Calculated properties

According to BEEF-vdW, a (010)-oriented monoclinic Hg₃SSe₂ surface (Cc, no. 9) (film thickness 19.3 Å) has an E_vac − E_CBM of 5.48 eV.